DFT results

HfZrO4 (space group Pc), interstitial O, polar orthorhombic phase, Hf and Zr in alternate (001) planes, charge -1, spin 1/2, about C1 symmetry, nucleus: O with 1 Zr at 2.05 Å and 2 Hf at 2.05 to 2.19 Å, 2.37 Å from the atom with the most spin | DD-PBE0 on HSE06 geometries (remark: this charge is never the stable one) | Fermi contact hyperfine coupling a_iso of ¹⁷O: -4.38 MHz | anisotropic part b of the ¹⁷O hyperfine interaction (A∥ = a_iso + 2b): -3.42 MHz | oxygen-17 quadrupole coupling constant (QCC): 1.10 MHz | net unpaired spin inside the atomic Voronoi polyhedron: 0.018 electrons
α-Al2O3 (space group R-3c), vacancy of O, charge +1, spin 1/2, about C2 symmetry, nucleus: O with 4 Al at 1.86 to 2.00 Å, 1.93 Å from the atom with the most spin, mean of 2 alike | r²SCAN on HSE06 geometries (remark: in a test radical the isotropic part was over 25% off the all-electron value) | Fermi contact hyperfine coupling a_iso of ¹⁷O: -16.4 MHz | anisotropic part b of the ¹⁷O hyperfine interaction (A∥ = a_iso + 2b): -4.39 MHz